Simulation summary

Crystal	System	Theory	Remark	Result
Sn_5 supported on non-terminated Si(100) with a p(2×2) buckled-dimer structure	lowest total energy among the structures sampled, no cluster-surface reaction	rev-vdW-DF2	the same calculation in r2SCAN+rVV10 missed its lab check; may include a change of the surface itself; the flat form isn't level	island binding energy per atom with respect to well-separated adatoms (> 0 if bound) 0.40 eV; single-atom removal energy, referenced to an isolated adatom on the surface 0.92 eV
supported Nb_3 cluster on bare RuO2(110)	most stable structure found, including reactions with the surface	GGA-PBEsol	the same calculation in r2SCAN+rVV10 missed its lab check; it reacts with the surface, and a lower structure may well be missing; the slab's magnetism may be an artefact	island binding energy per atom with respect to well-separated adatoms (> 0 if bound) -0.42 eV; energy per atom relative to the bulk metal -2.34 eV